r2SCAN meta-GGA run on LiAlF4 [Cmmm] finished: volumetric mass density = 3.165 g/cm^3, average distance from each atom to its closest neighbor = 1.820 Å, lattice constant a = 6.155 Å, c-axis lattice parameter = 2.849 Å, mean Al-site bond distance (CN = 6) = 1.822 Å
RPA@r2SCAN run on ScAgTe₂ [R3m, No. 160] finished: formation energy = -0.90 eV/atom
PET-MAD-S 1.6 (machine-learned potential) run on Sc₃InAlN₅ [I4mm, No. 107] finished: wavenumber of the lowest-lying optical phonon at the Brillouin zone centre (negative if imaginary) = -151.9 cm-1
r2SCAN+D3(BJ) run on KNaCdSe2 [I-4m2], on the lattice of KNaCdTe2 (remark: without LO-TO splitting) finished: highest-frequency Γ mode without LO–TO splitting = 226 cm-1